DFT results

orthorhombic GaLiO2 (space group Pna21, No. 33) by HSE06@PBE => computed VBM–CBM gap 5.01 eV [expt.: band gap 5.6 eV (orthorhombic)]
alpha-Al2O3 (0001), 6.6 Å thick film by PBE0@PBE => computed VBM–CBM gap 7.34 eV [expt.: bulk Al2O3 (hR10, R-3c): band gap 8.7 eV (ceramic, >99% purity)]
Mo3S5Se (space group Cm), sheet, 1 layer by DFT (LDA) => computed VBM–CBM gap 1.75 eV
monoclinic Mg5PbS2Se4 (space group Cm, No. 8) by B3LYP => computed VBM–CBM gap 2.69 eV